First-principles data

Calculations on the (10-10) surface plane of MgZnSe2 [P63mc, no. 186] (3.6 Å film) with PET-MAD-S 1.6 (machine-learned potential) yield a surface energy σ of 0.36 J/m^2.
With GGA-PBE, we obtain for a neutral As vacancy in Ga3PAsSb [P3m1] (24-atom cell) an average outward displacement of the defect's nearest neighbors of -0.193 angstrom and a maximum atomic displacement in the host lattice of 0.507 angstrom.
With PET-OMAD-S+D3(BJ) (machine-learned potential), we obtain for a sheet of Sn2GeSe6 [P-31m, no. 162] (1 layer) an E_form of -0.15 eV atom⁻¹.
Calculations on SnGeSi4O12 [C2, no. 5] with GGA-PBEsol yield an average distance from Ge to its 4 nearest neighbors of 1.743 angstrom and an average distance from Sn to its 4 nearest neighbors of 1.938 angstrom.